## C(CHCH)CCHCHCHCH ring adsorbed on Ru(101̄5)
rev-vdW-DF2 results
remark: this method missed its lab check
formation energy (against CH4(g) and H2(g)): 6.03 eV